HSE06 ΔSCF on r2SCAN geometries gives an O atom (of a hydroxyl; neighbours Zn at 1.88 Å (which has 4 O), In at 2.20 Å (6 O); H at 0.997 Å; 1.0 Å from the defect) at an O vacancy holding two H (charge +2; as one H on metal and a hydroxyl; the missing O was bonded to 1 In, 1 Ga and 2 Zn; nearest metals Ga at 1.9 Å, Zn at 2.1 Å, Zn at 2.5 Å, In at 2.6 Å and Ga at 3.5 Å) in InGaZnO₄ (amorphous, quench rate = 3 K/ps) (remark: a learned potential made the glass; includes a lasting rearrangement of the glass; without the cell's charged background, about 0.2 eV higher per unit of positive charge) an O 1s core-level binding energy shift relative to the O average in the defect-free film of 0.63 eV.